Relaxed structures from a DFT study of interstitial Cu at the threading edge (a-type) dislocation in GaN (P63mc)

They can include metastable forms and reference structures, such as a clean host or a free molecule. Learned potentials proposed many of the starting structures, and made any amorphous part.

The defect in the dipole's cell (CuGa340N340, charge -1), relaxed in r2SCAN:
681
Lattice="27.1075 0 -0.0001 1.6682 27.6389 -0.0003 0 0 10.3674" pbc="T T T"
Ga 19.435 0.176 0.004
Ga 22.789 0.176 0
Ga 16.037 0.349 0.006
Ga 26.204 0.355 0.002
Ga 2.51 0.547 0.003
Ga 12.646 0.546 0.004
Ga 5.906 0.706 0.003
Ga 9.264 0.709 0.003
Ga 17.811 2.947 0.001
Ga 21.123 2.889 0
Ga 24.441 2.937 0
Ga 0.71 3.092 0.001
Ga 14.453 3.109 0.001
Ga 4.131 3.293 0.002
Ga 11.047 3.318 0.001
Ga 7.593 3.474 0.003
Ga 18.037 8.444 0
Ga 21.158 8.383 0
Ga 24.29 8.406 0
Ga 27.401 8.517 0.001
Ga 14.953 8.584 0
Ga 3.33 8.726 0.001
Ga 19.641 11.194 -0.001
Ga 22.708 11.161 -0.001
Ga 25.767 11.244 0
Ga 16.61 11.335 -0.001
Ga 12.216 14.514 -0.001
Ga 6.11 14.614 -0.001
Ga 9.178 14.636 -0.001
Ga 13.77 17.249 0
Ga 4.568 17.336 0.001
Ga 7.645 17.409 0.002
Ga 10.725 17.377 0.002
Ga 15.408 19.979 0.001
Ga 2.955 20.051 0.001
Ga 12.323 20.112 0.002
Ga 6.07 20.153 0.002
Ga 9.202 20.173 0.003
Ga 4.373 22.846 -0.001
Ga 14.065 22.807 -0.001
Ga 7.611 22.915 0.001
Ga 10.838 22.901 0.001
Ga 22.778 25.015 0.01
Ga 19.268 25.239 0.008
Ga 26.271 25.25 0.003
Ga 15.889 25.422 0.003
Ga 2.575 25.451 0.001
Ga 5.93 25.596 0.002
Ga 9.242 25.643 0.002
Ga 12.549 25.581 0.002
Ga 21.3 19.298 0.098
Ga 20.406 22.539 0.097
N 21.158 8.386 1.949
N 24.291 8.41 1.949
N 18.035 8.452 1.949
N 27.404 8.527 1.948
N 14.946 8.598 1.948
N 3.336 8.744 1.941
N 11.932 8.814 1.937
N 6.162 9.152 1.895
N 9.118 9.2 1.888
N 19.646 11.206 1.94
N 22.707 11.171 1.939
N 25.759 11.258 1.94
N 16.617 11.352 1.942
N 1.657 11.464 1.94
N 13.625 11.557 1.94
N 4.589 11.779 1.927
N 10.692 11.834 1.924
N 7.635 11.928 1.921
N 21.188 13.952 1.927
N 24.215 13.981 1.929
N 18.186 14.101 1.933
N 27.206 14.186 1.934
N 15.205 14.315 1.938
N 3.062 14.464 1.936
N 12.228 14.534 1.936
N 6.1 14.63 1.934
N 9.182 14.651 1.935
N 22.704 16.683 1.903
N 19.732 16.825 1.91
N 25.671 16.884 1.922
N 16.771 17.071 1.934
N 1.524 17.176 1.937
N 4.561 17.349 1.941
N 13.775 17.267 1.94
N 7.642 17.418 1.942
N 10.727 17.389 1.942
N 24.115 19.528 1.868
N 21.297 19.551 1.929
N 18.399 19.809 1.917
N 27.023 19.885 1.935
N 15.388 19.997 1.94
N 2.966 20.06 1.942
N 12.314 20.121 1.946
N 6.072 20.156 1.947
N 9.199 20.177 1.948
N 25.026 22.496 1.911
N 17.255 22.647 1.933
N 28.264 22.7 1.942
N 19.436 0.147 1.973
N 22.789 0.149 1.97
N 16.036 0.321 1.969
N 26.208 0.324 1.965
N 2.511 0.516 1.966
N 12.642 0.521 1.968
N 5.905 0.687 1.971
N 9.26 0.692 1.972
N 17.812 2.926 1.966
N 21.122 2.871 1.964
N 24.441 2.914 1.965
N 0.712 3.062 1.965
N 14.45 3.084 1.966
N 4.131 3.261 1.97
N 11.045 3.288 1.971
N 7.591 3.466 1.984
N 19.514 5.63 1.959
N 22.763 5.617 1.959
N 16.252 5.722 1.961
N 26.036 5.685 1.961
N 2.257 5.843 1.965
N 12.938 5.893 1.965
N 5.676 6.115 1.977
N 9.524 6.17 1.975
N 20.488 22.445 1.963
N 4.386 22.838 1.952
N 14.042 22.805 1.951
N 7.611 22.908 1.955
N 10.829 22.896 1.954
N 22.784 24.976 1.983
N 19.27 25.199 1.97
N 26.287 25.224 1.967
N 2.584 25.427 1.961
N 15.877 25.403 1.963
N 5.931 25.577 1.962
N 9.239 25.629 1.964
N 12.541 25.568 1.963
Ga 19.458 2.002 2.595
Ga 22.783 2.004 2.594
Ga 16.097 2.156 2.597
Ga 26.16 2.158 2.595
Ga 2.46 2.349 2.598
Ga 12.707 2.357 2.598
Ga 5.891 2.539 2.602
Ga 9.291 2.548 2.601
Ga 21.134 4.715 2.594
Ga 17.863 4.77 2.594
Ga 24.411 4.757 2.594
Ga 0.627 4.894 2.595
Ga 14.554 4.919 2.594
Ga 4.02 5.091 2.601
Ga 11.169 5.124 2.599
Ga 7.582 5.325 2.638
Ga 19.576 7.472 2.594
Ga 22.732 7.458 2.594
Ga 25.886 7.523 2.595
Ga 16.44 7.562 2.595
Ga 1.902 7.664 2.597
Ga 13.346 7.714 2.596
Ga 4.933 7.875 2.599
Ga 10.345 7.923 2.595
Ga 21.167 10.223 2.593
Ga 24.256 10.246 2.593
Ga 18.09 10.292 2.593
Ga 15.054 10.442 2.593
Ga 27.324 10.365 2.594
Ga 3.228 10.581 2.592
Ga 12.062 10.652 2.59
Ga 6.147 10.946 2.592
Ga 9.145 10.983 2.59
Ga 19.649 13.037 2.589
Ga 22.707 12.998 2.588
Ga 25.762 13.087 2.59
Ga 16.636 13.194 2.59
Ga 1.658 13.301 2.59
Ga 13.651 13.401 2.589
Ga 4.622 13.591 2.593
Ga 10.678 13.643 2.593
Ga 7.646 13.725 2.593
Ga 21.181 15.768 2.582
Ga 24.232 15.796 2.586
Ga 18.189 15.936 2.588
Ga 27.227 16.015 2.587
Ga 15.219 16.16 2.589
Ga 3.087 16.291 2.592
Ga 6.118 16.447 2.594
Ga 12.223 16.36 2.593
Ga 9.18 16.468 2.594
Ga 22.699 18.47 2.592
Ga 19.765 18.646 2.6
Ga 25.66 18.695 2.583
Ga 16.84 18.916 2.587
Ga 1.491 19.011 2.591
Ga 13.821 19.102 2.592
Ga 4.543 19.177 2.593
Ga 7.641 19.244 2.593
Ga 10.746 19.217 2.593
Ga 18.767 21.613 2.602
Ga 26.744 21.701 2.588
Ga 15.605 21.823 2.589
Ga 2.811 21.884 2.587
Ga 6.016 21.986 2.59
Ga 9.218 22.008 2.591
Ga 12.414 21.952 2.589
Ga 20.94 24.203 2.627
Ga 24.617 24.28 2.598
Ga 17.514 24.457 2.593
Ga 28.047 24.514 2.589
Ga 14.171 24.634 2.591
Ga 4.293 24.666 2.59
Ga 7.597 24.742 2.592
Ga 10.877 24.731 2.592
Ga 22.775 26.866 2.596
Ga 19.361 27.025 2.602
Ga 26.206 27.056 2.593
Ga 15.963 27.232 2.596
Ga 2.515 27.254 2.594
Ga 5.907 27.416 2.594
Ga 12.587 27.408 2.595
Ga 9.251 27.473 2.595
Ga 7.654 8.442 2.72
Ga 23.863 21.213 2.668
Cu 21.355 21.133 3.189
N 19.579 7.47 4.542
N 22.731 7.458 4.542
N 25.881 7.523 4.54
N 16.448 7.555 4.54
N 1.887 7.657 4.536
N 13.368 7.699 4.534
N 4.904 7.852 4.527
N 10.383 7.894 4.523
N 7.66 8.151 4.514
N 21.167 10.21 4.535
N 24.262 10.234 4.535
N 18.085 10.274 4.535
N 27.332 10.349 4.534
N 15.048 10.42 4.534
N 3.241 10.561 4.531
N 12.055 10.63 4.529
N 6.165 10.901 4.51
N 9.133 10.942 4.505
N 19.64 13.013 4.526
N 22.712 12.979 4.525
N 25.777 13.068 4.527
N 16.62 13.166 4.53
N 1.681 13.277 4.53
N 13.633 13.374 4.532
N 4.642 13.565 4.524
N 10.664 13.618 4.524
N 7.649 13.702 4.52
N 21.175 15.738 4.509
N 24.241 15.778 4.514
N 18.173 15.902 4.522
N 27.247 15.991 4.524
N 15.2 16.13 4.531
N 3.105 16.269 4.53
N 12.208 16.338 4.532
N 6.125 16.43 4.53
N 9.175 16.451 4.531
N 22.683 18.454 4.49
N 19.749 18.6 4.508
N 25.664 18.676 4.509
N 16.818 18.882 4.526
N 1.497 18.992 4.532
N 13.808 19.083 4.536
N 4.547 19.165 4.537
N 7.641 19.236 4.538
N 10.738 19.206 4.538
N 23.764 21.274 4.495
N 18.705 21.603 4.537
N 26.743 21.707 4.545
N 15.581 21.823 4.545
N 2.816 21.887 4.544
N 6.017 21.99 4.546
N 9.215 22.011 4.547
N 12.403 21.953 4.546
N 19.456 2.027 4.56
N 22.788 2.032 4.559
N 16.097 2.182 4.559
N 26.164 2.193 4.556
N 2.462 2.385 4.56
N 12.705 2.388 4.562
N 5.892 2.564 4.57
N 9.289 2.571 4.571
N 21.135 4.729 4.552
N 17.865 4.785 4.553
N 24.412 4.776 4.552
N 0.624 4.919 4.553
N 14.56 4.937 4.554
N 4.017 5.12 4.563
N 11.174 5.148 4.562
N 7.587 5.336 4.596
N 20.971 24.233 4.575
N 24.621 24.32 4.564
N 17.514 24.485 4.558
N 28.048 24.541 4.554
N 4.294 24.688 4.553
N 10.874 24.747 4.554
N 14.167 24.655 4.555
N 7.596 24.758 4.554
N 22.781 26.9 4.569
N 19.365 27.047 4.566
N 26.212 27.097 4.558
N 2.519 27.291 4.557
N 15.96 27.267 4.559
N 5.91 27.443 4.56
N 12.583 27.434 4.56
N 9.251 27.495 4.561
Ga 19.431 0.166 5.184
Ga 22.788 0.175 5.185
Ga 16.044 0.336 5.188
Ga 26.206 0.358 5.186
Ga 2.511 0.549 5.187
Ga 12.646 0.546 5.188
Ga 5.906 0.707 5.187
Ga 9.263 0.71 5.187
Ga 17.811 2.944 5.184
Ga 21.122 2.887 5.184
Ga 24.441 2.938 5.184
Ga 0.711 3.093 5.185
Ga 14.454 3.106 5.184
Ga 4.131 3.294 5.186
Ga 11.048 3.318 5.184
Ga 7.593 3.474 5.187
Ga 19.516 5.637 5.182
Ga 22.761 5.626 5.182
Ga 16.258 5.73 5.18
Ga 26.031 5.698 5.181
Ga 2.25 5.857 5.178
Ga 12.948 5.901 5.175
Ga 5.679 6.138 5.174
Ga 9.522 6.2 5.171
Ga 18.037 8.444 5.183
Ga 21.158 8.383 5.183
Ga 24.289 8.406 5.184
Ga 27.4 8.518 5.185
Ga 14.953 8.583 5.184
Ga 3.33 8.725 5.185
Ga 11.945 8.792 5.182
Ga 6.199 9.097 5.166
Ga 9.094 9.146 5.161
Ga 19.642 11.195 5.183
Ga 22.707 11.163 5.183
Ga 25.765 11.247 5.184
Ga 16.61 11.335 5.182
Ga 1.668 11.445 5.183
Ga 13.62 11.536 5.181
Ga 4.611 11.751 5.179
Ga 10.677 11.807 5.178
Ga 7.639 11.904 5.177
Ga 21.183 13.944 5.178
Ga 24.219 13.975 5.179
Ga 18.176 14.086 5.179
Ga 27.22 14.168 5.181
Ga 15.194 14.293 5.18
Ga 3.081 14.443 5.182
Ga 12.216 14.513 5.182
Ga 6.11 14.614 5.183
Ga 9.178 14.636 5.183
Ga 22.688 16.695 5.173
Ga 19.733 16.822 5.181
Ga 25.674 16.872 5.174
Ga 16.768 17.05 5.176
Ga 1.533 17.157 5.18
Ga 13.77 17.248 5.183
Ga 4.568 17.335 5.185
Ga 7.645 17.408 5.185
Ga 10.724 17.376 5.185
Ga 24.076 19.544 5.164
Ga 21.283 19.665 5.154
Ga 18.41 19.788 5.173
Ga 27.004 19.869 5.174
Ga 15.396 19.984 5.182
Ga 2.96 20.051 5.185
Ga 12.317 20.114 5.186
Ga 6.071 20.153 5.186
Ga 9.2 20.173 5.187
Ga 20.604 22.257 5.187
Ga 24.993 22.49 5.179
Ga 17.264 22.646 5.2
Ga 28.258 22.707 5.182
Ga 4.384 22.848 5.185
Ga 14.044 22.81 5.186
Ga 7.611 22.916 5.186
Ga 10.83 22.903 5.186
Ga 22.758 25.003 5.191
Ga 19.303 25.177 5.201
Ga 26.278 25.258 5.185
Ga 15.89 25.423 5.186
Ga 2.58 25.456 5.185
Ga 5.931 25.598 5.186
Ga 9.241 25.645 5.186
Ga 12.546 25.584 5.186
N 26.205 0.321 7.15
N 17.812 2.928 7.15
N 21.123 2.873 7.148
N 24.441 2.914 7.149
N 0.712 3.061 7.149
N 14.448 3.087 7.15
N 19.514 5.631 7.143
N 22.763 5.617 7.143
N 16.252 5.723 7.145
N 26.036 5.685 7.145
N 2.257 5.842 7.149
N 12.937 5.894 7.149
N 21.158 8.386 7.133
N 24.292 8.409 7.133
N 18.034 8.452 7.133
N 27.404 8.526 7.132
N 14.946 8.598 7.132
N 3.336 8.744 7.125
N 11.932 8.814 7.121
N 6.162 9.152 7.079
N 9.117 9.2 7.072
N 19.646 11.205 7.124
N 22.707 11.17 7.123
N 25.761 11.255 7.124
N 16.616 11.351 7.126
N 1.657 11.464 7.124
N 13.625 11.557 7.123
N 4.589 11.779 7.11
N 10.692 11.834 7.108
N 7.635 11.928 7.104
N 21.187 13.947 7.11
N 24.219 13.976 7.112
N 18.184 14.1 7.118
N 27.207 14.186 7.119
N 15.204 14.316 7.123
N 3.062 14.464 7.12
N 12.228 14.534 7.12
N 6.1 14.63 7.118
N 9.181 14.651 7.118
N 22.711 16.664 7.091
N 19.732 16.824 7.111
N 25.673 16.887 7.107
N 16.77 17.075 7.118
N 1.525 17.177 7.121
N 4.561 17.349 7.124
N 13.774 17.267 7.124
N 7.642 17.418 7.126
N 10.727 17.389 7.126
N 24.113 19.54 7.081
N 21.323 19.563 7.052
N 18.406 19.821 7.112
N 27.02 19.882 7.114
N 15.391 19.995 7.124
N 2.964 20.06 7.126
N 12.315 20.121 7.13
N 6.072 20.157 7.13
N 9.199 20.177 7.132
N 20.499 22.465 7.071
N 24.96 22.472 7.137
N 28.243 22.693 7.136
N 4.379 22.836 7.138
N 14.048 22.802 7.141
N 7.61 22.907 7.14
N 10.83 22.896 7.14
N 2.58 25.423 7.145
N 15.879 25.403 7.147
N 5.93 25.576 7.146
N 9.238 25.629 7.148
N 12.542 25.567 7.148
N 22.788 0.149 7.155
N 19.436 0.153 7.155
N 16.033 0.328 7.152
N 2.51 0.515 7.15
N 12.642 0.521 7.152
N 5.904 0.686 7.155
N 9.26 0.692 7.156
N 4.13 3.26 7.154
N 11.044 3.289 7.155
N 7.591 3.466 7.168
N 5.676 6.114 7.16
N 9.524 6.17 7.159
N 17.278 22.636 7.153
N 22.778 24.981 7.168
N 19.264 25.216 7.162
N 26.279 25.217 7.15
Ga 22.653 18.476 7.702
Ga 19.831 18.691 7.706
Ga 18.916 21.629 7.705
Ga 20.926 24.154 7.738
Ga 19.458 2.005 7.777
Ga 22.783 2.003 7.776
Ga 16.095 2.159 7.778
Ga 26.159 2.156 7.779
Ga 2.459 2.348 7.782
Ga 12.707 2.357 7.781
Ga 5.89 2.539 7.785
Ga 9.291 2.547 7.785
Ga 21.134 4.716 7.777
Ga 17.863 4.771 7.777
Ga 24.411 4.756 7.777
Ga 0.627 4.893 7.779
Ga 14.553 4.92 7.777
Ga 4.02 5.09 7.785
Ga 11.169 5.124 7.783
Ga 7.582 5.325 7.822
Ga 19.576 7.473 7.778
Ga 22.732 7.458 7.778
Ga 25.887 7.523 7.779
Ga 16.439 7.562 7.778
Ga 1.902 7.663 7.781
Ga 13.346 7.714 7.779
Ga 4.933 7.875 7.782
Ga 10.345 7.923 7.779
Ga 21.167 10.223 7.776
Ga 24.257 10.245 7.776
Ga 18.089 10.291 7.777
Ga 15.054 10.442 7.777
Ga 27.324 10.364 7.778
Ga 3.228 10.581 7.776
Ga 12.062 10.653 7.774
Ga 6.147 10.946 7.775
Ga 9.145 10.983 7.773
Ga 19.648 13.036 7.77
Ga 22.709 12.997 7.769
Ga 25.764 13.084 7.772
Ga 16.636 13.194 7.772
Ga 1.659 13.302 7.774
Ga 13.651 13.402 7.773
Ga 4.622 13.591 7.776
Ga 10.678 13.643 7.776
Ga 7.646 13.725 7.776
Ga 21.181 15.766 7.757
Ga 24.237 15.792 7.762
Ga 18.189 15.941 7.761
Ga 27.228 16.018 7.77
Ga 15.22 16.163 7.77
Ga 3.087 16.292 7.775
Ga 6.118 16.447 7.777
Ga 12.223 16.361 7.776
Ga 9.18 16.468 7.777
Ga 25.652 18.701 7.766
Ga 16.859 18.924 7.764
Ga 1.487 19.012 7.772
Ga 13.826 19.102 7.773
Ga 4.541 19.177 7.776
Ga 7.641 19.245 7.777
Ga 10.747 19.218 7.777
Ga 23.681 21.209 7.844
Ga 26.701 21.688 7.767
Ga 15.627 21.82 7.763
Ga 2.799 21.883 7.772
Ga 6.013 21.986 7.774
Ga 9.218 22.008 7.775
Ga 12.419 21.951 7.773
Ga 24.597 24.28 7.775
Ga 17.525 24.453 7.762
Ga 28.039 24.509 7.773
Ga 14.175 24.632 7.772
Ga 4.29 24.665 7.774
Ga 7.596 24.742 7.776
Ga 10.878 24.731 7.775
Ga 22.769 26.864 7.773
Ga 19.36 27.032 7.771
Ga 26.202 27.051 7.776
Ga 15.965 27.231 7.776
Ga 2.513 27.251 7.778
Ga 5.906 27.415 7.778
Ga 12.588 27.407 7.778
Ga 9.251 27.472 7.779
Ga 7.654 8.442 7.904
N 22.712 18.42 9.644
N 19.457 2.031 9.743
N 22.787 2.031 9.742
N 16.096 2.188 9.742
N 26.162 2.19 9.74
N 2.461 2.383 9.744
N 12.706 2.388 9.745
N 21.136 4.731 9.736
N 17.865 4.787 9.736
N 24.412 4.775 9.735
N 0.624 4.918 9.737
N 14.56 4.939 9.737
N 4.017 5.119 9.747
N 11.174 5.148 9.746
N 19.579 7.471 9.725
N 22.732 7.459 9.725
N 25.882 7.522 9.724
N 16.448 7.556 9.723
N 1.887 7.656 9.72
N 13.368 7.7 9.718
N 4.904 7.852 9.711
N 10.384 7.895 9.706
N 7.66 8.151 9.698
N 21.166 10.211 9.718
N 24.263 10.234 9.718
N 18.084 10.275 9.718
N 27.334 10.347 9.718
N 15.048 10.42 9.718
N 3.241 10.562 9.715
N 12.055 10.631 9.713
N 6.165 10.901 9.693
N 9.133 10.942 9.689
N 19.639 13.013 9.709
N 22.714 12.978 9.708
N 25.782 13.065 9.711
N 16.619 13.167 9.713
N 1.681 13.28 9.714
N 13.634 13.377 9.715
N 4.642 13.565 9.708
N 10.664 13.618 9.707
N 7.649 13.702 9.704
N 21.179 15.733 9.692
N 24.259 15.766 9.694
N 18.165 15.903 9.7
N 27.246 15.998 9.708
N 15.203 16.136 9.714
N 3.105 16.27 9.714
N 12.209 16.34 9.715
N 6.125 16.431 9.714
N 9.176 16.452 9.715
N 19.765 18.613 9.664
N 25.648 18.693 9.693
N 16.847 18.896 9.71
N 1.49 18.994 9.715
N 13.819 19.085 9.72
N 4.544 19.166 9.72
N 7.641 19.237 9.722
N 10.743 19.207 9.722
N 23.526 21.304 9.705
N 18.873 21.61 9.711
N 26.681 21.695 9.723
N 15.627 21.815 9.727
N 2.795 21.886 9.729
N 6.012 21.99 9.73
N 9.218 22.011 9.731
N 12.42 21.951 9.731
N 20.961 24.236 9.741
N 24.603 24.317 9.744
N 17.523 24.483 9.738
N 28.037 24.535 9.738
N 4.29 24.685 9.737
N 10.877 24.745 9.738
N 14.174 24.65 9.738
N 7.596 24.757 9.737
N 19.365 27.071 9.744
N 26.207 27.091 9.742
N 2.516 27.287 9.74
N 15.963 27.264 9.743
N 5.909 27.441 9.743
N 12.585 27.431 9.744
N 9.251 27.494 9.744
N 5.892 2.563 9.754
N 9.289 2.569 9.754
N 7.587 5.335 9.78
N 22.774 26.899 9.752
Ga 6.199 9.097 10.349
Ga 9.094 9.146 10.345
Ga 19.72 16.788 10.348
Ga 24.064 19.573 10.321
Ga 24.912 22.468 10.328
Ga 19.516 5.638 10.366
Ga 22.762 5.627 10.366
Ga 16.258 5.731 10.364
Ga 26.031 5.698 10.365
Ga 2.25 5.856 10.362
Ga 12.947 5.902 10.359
Ga 5.678 6.138 10.358
Ga 9.522 6.2 10.355
Ga 11.945 8.792 10.366
Ga 1.668 11.446 10.366
Ga 13.62 11.537 10.365
Ga 4.612 11.752 10.363
Ga 10.677 11.807 10.362
Ga 7.639 11.904 10.361
Ga 21.183 13.935 10.362
Ga 24.226 13.964 10.365
Ga 18.174 14.081 10.363
Ga 27.22 14.171 10.364
Ga 15.194 14.296 10.363
Ga 3.081 14.443 10.366
Ga 22.713 16.649 10.351
Ga 25.675 16.881 10.358
Ga 16.767 17.055 10.361
Ga 1.534 17.158 10.365
Ga 18.434 19.79 10.357
Ga 26.999 19.868 10.362
Ga 17.294 22.644 10.352
Ga 28.224 22.699 10.356
